Task: estimate the PBEsol ΔSCF on HSE06 geometries result for an O atom (bonded to 2 Si at 1.62 to 1.67 Å with an angle of 137°; 3.2 Å from the defect's centre; 0.8 Å into the amorphous SiO2 from the interface) at interstitial H (charge -1; 2.4 Å into the amorphous SiO2 from the interface) in a stack of Si(111)–SiO2 interface (remark: atoms' shifts narrowly missed their lab check; one small model of the interface; a bond of the stack has broken).
Answer: O 1s core-electron binding energy shift (ΔCEBE), zeroed at the interior average of the amorphous SiO2 film without the defect -1.42 eV, initial-state O 1s CLS vs. the mean line of the defect-free a-SiO2 interior -0.26 eV and O 1s CLS, screening part (ref. mean line inside defect-free a-SiO2) -1.16 eV

Task: estimate the r2SCAN ΔSCF on HSE06 geometries result for an O atom (bonded to 1 Ga at 1.86 Å, 1 Hf at 2.08 Å and 1 In at 2.12 Å; 2.1 Å from the defect's centre; 1.8 Å into the amorphous InGa3Zn2O8 from the interface) at a Ga vacancy with added 3 H (charge +3; spin moment 1 μB; 2.4 Å into the amorphous InGa3Zn2O8 from the interface) in a stack of amorphous HfO2 on amorphous InGa3Zn2O8 (remark: atoms' shifts narrowly missed their lab check; one small model of the interface; the mean of any spin-split line; includes a wider rearrangement of the stack; an unsure alignment; atoms move off their sites).
Answer: O 1s chemical shift relative to the same atom in the absence of the defect 0.71 eV